Calculated properties

Calculations on a single sulfur atom on the (110) face of niobium with transition-state theory on RPBE with r2SCAN+rVV10's prefactor (remark: the same calculation in r2SCAN+rVV10 missed its lab check on barriers) yield a site-to-site jump frequency per path along the easiest direction at 25 °C of 800 s⁻¹, a site-to-site jump frequency per path along the easiest direction at 100 °C of 67000 s⁻¹, a site-to-site jump frequency per path along the easiest direction at 250 °C of 1.1e+07 s⁻¹ and a site-to-site jump frequency per path along the easiest direction at 400 °C of 1.7e+08 s⁻¹.
With transition-state theory on PBEsol, we obtain for a single tin atom on the (10-10) face of ruthenium (remark: the same calculation in r2SCAN+rVV10 missed its lab check on barriers) a site-to-site jump frequency per path along the easiest direction at 25 °C of 2e+08 s⁻¹, a site-to-site jump frequency per path along the easiest direction at 100 °C of 1.4e+09 s⁻¹, a site-to-site jump frequency per path along the easiest direction at 250 °C of 1.2e+10 s⁻¹ and a site-to-site jump frequency per path along the easiest direction at 400 °C of 4.2e+10 s⁻¹.
With transition-state theory on PBEsol, we obtain for a single oxygen atom on the (211) face of tungsten (remark: the same calculation in r2SCAN+rVV10 missed its lab check on barriers) a site-to-site jump frequency per path along the easiest direction at 25 °C of 0.00030 s⁻¹, a site-to-site jump frequency per path along the easiest direction at 100 °C of 0.64 s⁻¹, a site-to-site jump frequency per path along the easiest direction at 250 °C of 4000 s⁻¹ and a site-to-site jump frequency per path along the easiest direction at 400 °C of 510000 s⁻¹.
With transition-state theory on rev-vdW-DF2 with r2SCAN+rVV10's prefactor, we obtain for an individual gallium atom adsorbed on Si(111) whose outermost atoms are each terminated by one hydrogen atom (remark: the same calculation in r2SCAN+rVV10 missed its lab check on barriers; only a scale, as the barrier is under 3 kT) a site-to-site jump frequency per path along the easiest direction at 100 °C of 1.2e+11 s⁻¹, a site-to-site jump frequency per path along the easiest direction at 250 °C of 2.5e+11 s⁻¹ and a site-to-site jump frequency per path along the easiest direction at 400 °C of 3.9e+11 s⁻¹.
Calculations on an isolated Pt adatom on Ir(111) under 1.5% biaxial compressive strain with transition-state theory on r2SCAN+rVV10 (remark: not checked against measurements) yield a site-to-site jump frequency per path along the easiest direction at 25 °C of 2.2e+07 s⁻¹, a site-to-site jump frequency per path along the easiest direction at 100 °C of 2.1e+08 s⁻¹, a site-to-site jump frequency per path along the easiest direction at 250 °C of 2.8e+09 s⁻¹ and a site-to-site jump frequency per path along the easiest direction at 400 °C of 1.2e+10 s⁻¹.
Calculations on an Ag monomer on bare InP(110) with transition-state theory on HSE06//r2SCAN+rVV10 with r2SCAN+rVV10's prefactor (remark: the same calculation in r2SCAN+rVV10 missed its lab check on barriers) yield a site-to-site jump frequency per path along the easiest direction at 25 °C of 2.7e+07 s⁻¹, a site-to-site jump frequency per path along the easiest direction at 100 °C of 2.4e+08 s⁻¹, a site-to-site jump frequency per path along the easiest direction at 250 °C of 2.8e+09 s⁻¹ and a site-to-site jump frequency per path along the easiest direction at 400 °C of 1.1e+10 s⁻¹.
With transition-state theory on r2SCAN+rVV10, we obtain for a single lead atom on the (100) face of aluminum (remark: this method missed its lab check on barriers) a site-to-site jump frequency per path along the easiest direction at 25 °C of 940 s⁻¹, a site-to-site jump frequency per path along the easiest direction at 100 °C of 66000 s⁻¹, a site-to-site jump frequency per path along the easiest direction at 250 °C of 8.3e+06 s⁻¹ and a site-to-site jump frequency per path along the easiest direction at 400 °C of 1.2e+08 s⁻¹.
Calculations on an isolated In adatom on a 1T-ZrS2 monolayer with transition-state theory on r2SCAN+rVV10 (remark: this method missed its lab check on barriers; may depend on the cell and k-mesh) yield a site-to-site jump frequency per path along the easiest direction at 25 °C of 1.2e+10 s⁻¹ and a site-to-site jump frequency per path along the easiest direction at 100 °C of 3e+10 s⁻¹.